At the DFT (r2SCAN) level, melilite-type La₂Be₂GeO₇ shows an elastic tensor component C11 of 264 GPa, an elastic tensor component C12 of 113 GPa, an elastic tensor component C13 of 96.4 GPa, an elastic tensor component C33 of 235 GPa, an elastic tensor component C44 of 70.9 GPa and an elastic tensor component C66 of 84.8 GPa.